Calculated properties

* diffusion of the pair of substitutional Cl and a vacancy on Co sites along the Σ11 (113)[1-10] symmetric tilt grain boundary in fluorite CoSi2: r2SCAN (remark: not checked against measurements) defect segregation energy, E_seg, from the CoSi2 bulk to the boundary (negative for attraction) -2.58 eV